formula & space group & functional & remark & result \\
\hline
rhombohedral LaIn₂ScO₆ & R3 & SevenNet-0 (machine-learned potential) & - & elastic stiffness coefficient c44 48.54 GPa; Γ-point frequency of the computational cell's topmost phonon branch 581.2 cm⁻¹; enthalpy of mixing ΔH_mix from the R3 end members In₃ScO₆ and La₃ScO₆ -1.192 meV atom⁻¹ \\
Cd5S2SeTe2 & R3m & Stillinger-Weber (force field) & - & elastic stiffness coefficient c44 25.65 GPa; νH 0.271; polycrystalline longitudinal sound velocity 3.919 km/s; transverse wave speed cT in a polycrystalline solid 2.196 km/s; Debye temperature ΘD from the average sound velocity 237.3 K \\
tetragonal TiWTe₈ & P422 & PET-MAD-S 1.6 (machine-learned potential) & - & elastic stiffness coefficient c44 6.97 GPa; νH 0.250; polycrystalline longitudinal sound velocity 2.684 km/s; transverse wave speed cT in a polycrystalline solid 1.551 km/s; Debye temperature ΘD from the average sound velocity 165.1 K \\
trigonal In₃PAsSb & P3m1 & PET-OMAD-S (machine-learned potential) & - & elastic stiffness coefficient c44 20.44 GPa; νH 0.306; empirically predicted hardness HV 3.469 GPa; polycrystalline longitudinal sound velocity 3.898 km/s; transverse wave speed cT in a polycrystalline solid 2.060 km/s; Debye temperature ΘD from the average sound velocity 222.5 K \\
tetragonal HfZrN₂ & I4₁/amd & PET-OMAD-S (machine-learned potential) & - & elastic stiffness coefficient c44 107.1 GPa; νH 0.260; polycrystalline longitudinal sound velocity 6.484 km/s; transverse wave speed cT in a polycrystalline solid 3.693 km/s; Debye temperature ΘD from the average sound velocity 540.3 K \\
trigonal Ga₂AlP₂As & P3m1 & PET-OMat-S (machine-learned potential) & - & elastic stiffness coefficient c44 40.23 GPa; νH 0.239; empirically predicted hardness HV 6.836 GPa \\
BiSbSeTe2 & R3m & PBE+D3(BJ) & - & elastic stiffness coefficient c44 31.34 GPa \\
La2Ni8AlGa & P-6m2 & PET-OMat-S (machine-learned potential) & - & elastic stiffness coefficient c44 54.02 GPa; Γ-point frequency of the computational cell's topmost phonon branch 355.5 cm⁻¹; enthalpy of mixing ΔH_mix from the P-6m2 end members LaNi₄Al and LaNi₄Ga -0.064 meV atom⁻¹; νH 0.314; polycrystalline longitudinal sound velocity 5.006 km/s; transverse wave speed cT in a polycrystalline solid 2.607 km/s \\
Cd4HgS5 & I-4m2 & Stillinger-Weber (force field) & - & elastic stiffness coefficient c44 42.44 GPa; νH 0.249; polycrystalline longitudinal sound velocity 4.566 km/s; transverse wave speed cT in a polycrystalline solid 2.640 km/s; Debye temperature ΘD from the average sound velocity 298.9 K \\
rhombohedral Cd₃Hg₂Zn₂Te₇ & R3m & PET-OMat-S+D3(BJ) (machine-learned potential) & - & elastic stiffness coefficient c44 12.20 GPa \\
rhombohedral Cd₅SSe₂Te₂ & R3m & GGA-PBE & doubtful & elastic stiffness coefficient c44 12.25 GPa; νH 0.351; polycrystalline longitudinal sound velocity 3.331 km/s; transverse wave speed cT in a polycrystalline solid 1.595 km/s; Debye temperature ΘD from the average sound velocity 168.9 K \\
In2PSb & R-3m & SevenNet-l3i5 (machine-learned potential) & - & elastic stiffness coefficient c44 27.87 GPa; νH 0.364; polycrystalline longitudinal sound velocity 3.619 km/s; transverse wave speed cT in a polycrystalline solid 1.672 km/s; Debye temperature ΘD from the average sound velocity 191.6 K \\
rhombohedral CoCu & R-3m & PET-OMat-S (machine-learned potential) & - & elastic stiffness coefficient c44 57.96 GPa; νH 0.317; polycrystalline longitudinal sound velocity 5.404 km/s; transverse wave speed cT in a polycrystalline solid 2.795 km/s; Debye temperature ΘD from the average sound velocity 415.0 K \\
In5P2As3 & R3m & MACE-MPA-0+D3(BJ) (machine-learned potential) & - & elastic stiffness coefficient c44 19.77 GPa \\
MnCo3 & P4/mmm & PET-OMat-S (machine-learned potential) & - & elastic stiffness coefficient c44 129.8 GPa; νH 0.286; polycrystalline longitudinal sound velocity 5.418 km/s; transverse wave speed cT in a polycrystalline solid 2.967 km/s; Debye temperature ΘD from the average sound velocity 437.4 K \\
TaNb5N6 & P-62m & PET-OMAD-S (machine-learned potential) & - & elastic stiffness coefficient c44 192.6 GPa; νH 0.256; polycrystalline longitudinal sound velocity 7.398 km/s; transverse wave speed cT in a polycrystalline solid 4.238 km/s; Debye temperature ΘD from the average sound velocity 641.2 K \\
rhombohedral CuInGe₂O₆ & R3 & MACE-MPA-0 (machine-learned potential) & - & elastic stiffness coefficient c44 36.96 GPa; Γ-point frequency of the computational cell's topmost phonon branch 602.7 cm⁻¹; νH 0.315; polycrystalline longitudinal sound velocity 5.811 km/s; transverse wave speed cT in a polycrystalline solid 3.020 km/s; Debye temperature ΘD from the average sound velocity 449.5 K \\
tetragonal RhNiPb₄ & I422 & PET-OMat-S (machine-learned potential) & - & elastic stiffness coefficient c44 14.51 GPa; νH 0.362; polycrystalline longitudinal sound velocity 2.829 km/s; transverse wave speed cT in a polycrystalline solid 1.315 km/s; Debye temperature ΘD from the average sound velocity 156.0 K \\
rhombohedral BiSbSTe₂ & R3m & PET-OMat-S+D3(BJ) (machine-learned potential) & - & elastic stiffness coefficient c44 24.38 GPa \\
MoCrS2Se2 & P3m1 & MACE-MPA-0+D3(BJ) (machine-learned potential) & - & elastic stiffness coefficient c44 1.68 GPa; νH 0.322 \\
In5P3Sb2 & R3m & PET-OMat-S (machine-learned potential) & - & elastic stiffness coefficient c44 20.65 GPa; νH 0.287; empirically predicted hardness HV 3.396 GPa \\
tetragonal scandium tantalate (ScTaO₄) & I4₁md & MACE-MPA-0 (machine-learned potential) & - & elastic stiffness coefficient c44 89.75 GPa; Γ-point frequency of the computational cell's topmost phonon branch 800.8 cm⁻¹; νH 0.303; polycrystalline longitudinal sound velocity 6.848 km/s; transverse wave speed cT in a polycrystalline solid 3.643 km/s; Debye temperature ΘD from the average sound velocity 526.2 K \\
Ga6N5As & P3m1 & PET-MAD-S 1.6 (machine-learned potential) & - & elastic stiffness coefficient c44 70.27 GPa; νH 0.290 \\
rhombohedral InAlSbBi & R3m & SevenNet-0 (machine-learned potential) & - & elastic stiffness coefficient c44 9.84 GPa; νH 0.354; polycrystalline longitudinal sound velocity 3.031 km/s; transverse wave speed cT in a polycrystalline solid 1.441 km/s; Debye temperature ΘD from the average sound velocity 147.2 K \\